Simulation summary

Q: What does HSE06+BSE give for CaAl2Se2Te2 in Cccm, no. 66?
A: The n(589 nm) with excitonic effects is 2.872.